Computed values

formula	space group	method	result
MnWCl5	C2/m	r2SCAN+U+rVV10	mass density 4.15 g/cm3; energy above the convex hull of competing phases 16 meV/atom
La₂TiAl₃	R3̄m, no. 166	r2SCAN meta-GGA	mass density 4.88 g/cm3; energy above the convex hull of competing phases 25 meV/atom; cohesive energy 4.32 eV/atom; D(EF) 0.13 per eV per atom
Mn4Ni7Cu2Ge3	Cm	r2SCAN meta-GGA	mass density 8.47 g/cm3; cohesive energy 4.29 eV/atom; D(EF) 0.375 per eV per atom
BaCoOS	Cmcm, no. 63	r2SCAN+rVV10	mass density 5.39 g/cm3; energy above the convex hull of competing phases 12 meV/atom; cohesive energy 5.14 eV/atom
Y₂FeGa₆	Fm3̄m, no. 225	GGA-PBE	mass density 6.56 g/cm3; energy above the convex hull of competing phases 15 meV/atom; cohesive energy 3.73 eV/atom; D(EF) 0.52 per eV per atom
RbMn3CrS4	P2	r2SCAN meta-GGA	mass density 3.14 g/cm3; energy above the convex hull of competing phases 39 meV/atom; cohesive energy 3.95 eV/atom
(NS₂Cl₄)₂(SO₄)	C2, no. 5	r2SCAN+D4	mass density 2.22 g/cm3; energy above the convex hull of competing phases 249 meV/atom
Ba₂CuPdO₄	Imma, no. 74	r2SCAN meta-GGA	mass density 5.49 g/cm3; energy above the convex hull of competing phases 63 meV/atom; cohesive energy 4.70 eV/atom